1. SrCaSi2N4 (space group I-4): r²SCAN formation energy -1.37 eV/atom
2. NiGeSi2P4 (space group I-42m): r²SCAN volume 17.8 Å³/atom